First-principles data

We ran HSE06 on a boron substitutional on silicon in 4H-silicon carbide (4H polytype, charge 0, spin 1/2, on the hexagonal site of Si, about Cs symmetry, nucleus: C with 1 B at 1.66 Å and 3 Si at 1.90 to 1.92 Å, 3.14 Å from the atom with the most spin) and found that its isotropic ¹³C hyperfine coupling a is 7.54 MHz, its axial ¹³C hyperfine coupling b (A∥ = a + 2b) is 3.78 MHz, its net spin on the atom (in its Voronoi cell) is 0.032 electrons, its net s spin on the atom (in its PAW sphere) is 0.002 electrons and its net p spin on the atom (in its PAW sphere) is 0.019 electrons.